A surface Ti atom (bonded to 5 N, and to Cl of the adsorbate; level with the adsorbate-free surface's top heavy atom; one of 3 alike) beside intact adsorbed WOCl4 on pristine TiN(100) (coverage 0.86 per nm²) was studied in PBEsol ΔSCF on r2SCAN+rVV10 geometries (remark: its lab check passed, but had no case like this), where its Ti 2p3/2 chemical shift referenced to the substrate's own Ti 2p3/2 line equals 0.25 eV.
Within r2SCAN ΔSCF on r2SCAN+rVV10 geometries, a Ti atom (in C4H12O4Ti; bonded to 4 O, and to Cl of the surface) of reacted Ti(OMe)4 (turned into C4H12ClO4Ti (with Cl from the slab, on Si)) on Cl/Si(100)-(2×1) (1 ML, one Cl per dimer atom) (coverage 0.85 per nm²) (remark: not checked against measurements; other products may be lower; less sure, as electrons probably drifted into a level that the hole pulls down; less sure for a transition metal in a compound) is found to have a core-level Ti 2p3/2 binding-energy shift (relative to Ti bonded to 4 O in gaseous Ti(OMe)4) of 0.10 eV and a final-state (screening) part of the Ti 2p3/2 shift (relative to Ti bonded to 4 O in gaseous Ti(OMe)4) of -1.62 eV.
Within r2SCAN ΔSCF on r2SCAN+rVV10 geometries, a surface Ti atom (bonded to 5 O, and to Si of the adsorbate; 1.2 Å below the adsorbate-free surface's top heavy atom) beside the adsorbed product of the step Si2Cl6 → SiCl3* + SiCl3* (SiCl3 = trichlorosilyl) on bare r-TiO₂(110) (rutile phase) (coverage 0.87 per nm²) (remark: its lab check passed, but had no case like this; the product may have lower forms; less sure for a transition metal in a compound) is found to have a Ti 2p3/2 chemical shift referenced to the substrate's own Ti 2p3/2 line of -0.48 eV, an initial-state Ti 2p3/2 chemical shift referenced to the substrate signal of -0.28 eV and a final-state component of the Ti 2p3/2 CLS (referenced to the substrate line) of -0.20 eV.